Simulation summary

PBEsol gives rutile TiO2 ((100) film at +0.5% biaxial strain, space group C2) (remark: not checked against measurements; its symmetry isn't settled) a total-energy difference (strained minus stress-free cell) of 1.6 meV per formula unit and an average in-plane stress (tensile positive) of 1.6 GPa.